First-principles data

crystal  space group  case  theory  mean density of states in a window of roughly ±0.4 eV centred on EF [states/eV per atom]
Ti3Rh2NiGaAl2  Amm2, No. 38  substitutional Nb impurity at the Ti site (Nb_{Ti}) (site 1 of 2), 16.7% Nb doping  hybrid DFT (HSE06)  0.280